First-principles data

crystal, space group, case, theory, remark, result
PtCo2Ti, "P4/mmm, tetragonal", "-2.25% biaxial strain parallel to (001), zero out-of-plane strain", mBEEF, doubtful, electronic DOS in a window of about ±0.2 eV centered on the Fermi energy 0.373 states/eV per atom; mean magnitude of the group velocity on the Fermi surface 3.814 10⁵ m/s; near-EF spin polarization -86.81 %; largest local magnetic moment (spin contribution) 1.380 μB; strain energy Es 22.39 meV/atom; mean in-plane normal stress in the tension-positive convention -12.53 GPa
RhAgW2, "Pmm2, orthorhombic", using the W2IrRh cell parameters, HSE12, -, electronic DOS in a window of about ±0.2 eV centered on the Fermi energy 0.417 states/eV per atom; mean magnitude of the group velocity on the Fermi surface 5.874 10⁵ m/s